DFT results

BaCa2MoN4 (Pbca); r²SCAN shifted to the HSE06 gap; refractive index along the a axis at 589 nm: 2.47; n (E ∥ b, λ = 589 nm): 2.51; real part of the refractive index for E ∥ c at 589 nm: 2.49
triclinic C$_{40}$H$_{20}$F$_8$N$_4$O$_8$ (P$\bar{1}$); r²SCAN+rVV10; formation energy: -0.38 eV atom⁻¹